compound	theory	separation work [J/m2]	shortest interfacial contact distance [angstrom]	ΔΦ (MoO₂ relative to NbC) [eV]
tetragonal MoO₂(001) on a cubic NbC(100) substrate	r2SCAN+rVV10	1.53	2.03	0.865